First-principles data

Ir4Mo5Ni2W (Cm, No. 8) | DFT-HSE06 (remark: doubtful: it includes the strain energy of another functional's geometry) | excess enthalpy over a mechanical mixture of P-6m2 Mo3Ir2Ni and P-6m2 W3Ir2Ni: 0.129 meV atom⁻¹